Computed values

Mn3Pd3Pt2 (Cmmm); r2SCAN; site-projected magnetic moment of Pt 0.04 μ_B